crystal, symmetry, theory, atomic volume [Å³/atom]
Pt1 Sc1 Si2, Cmcm, r²SCAN, 16.6